Computed values

PBE0 gives the $\mathrm{Si_{Zr}}$–$\mathrm{N_{O}}$ complex in monoclinic zirconium(IV) oxide a binding energy (positive if they attract) (N_O(+2) + Si_Zr(0) → N_O–Si_Zr(+2)) of 1.77 eV and a binding energy (positive if they attract) (N_O(-1) + Si_Zr(0) → N_O–Si_Zr(-1)) of 0.44 eV.
PBE0 predicts that the $\mathrm{C_{O}}$–$\mathrm{C_{O}}$ complex in m-hafnium(IV) oxide (remark: a level of C_O–C_O may be missing) has a binding energy (positive if they attract) (C_O(+1) + C_O(+1) → C_O–C_O(+2)) of 6.25 eV, a binding energy (positive if they attract) (C_O(0) + C_O(+1) → C_O–C_O(+1)) of 5.80 eV, a binding energy (positive if they attract) (C_O(-1) + C_O(+1) → C_O–C_O(0)) of 4.98 eV, a binding energy (positive if they attract) (C_O(-2) + C_O(+1) → C_O–C_O(-1)) of 3.81 eV, a binding energy (positive if they attract) (C_O(-1) + C_O(-1) → C_O–C_O(-2)) of 2.52 eV and a binding energy (positive if they attract) (C_O(-2) + C_O(-2) → C_O–C_O(-4)) of -1.09 eV.
HSE06 hybrid DFT gives the $\mathrm{F_{i}}$–$\mathrm{O_{F}}$ complex in fluorite calcium difluoride (remark: the host may rearrange around O_F(+1)) a binding energy (positive if they attract) (O_F(+1) + F_i(-1) → O_F–F_i(0)) of 1.88 eV.
PBE0 predicts that the $\mathrm{v_{Ge}}$–$\mathrm{As_{Ge}}$ complex in rutile germanium(IV) oxide (space group P4$_2$/mnm, #136) (remark: the host may rearrange around As_Ge–v_Ge(0); As_Ge–v_Ge can rearrange into a lower defect; the host may rearrange around v_Ge(-1); v_Ge can rearrange into a lower defect) has a binding energy (positive if they attract) (As_Ge(+1) + v_Ge(-1) → As_Ge–v_Ge(0)) of 1.02 eV.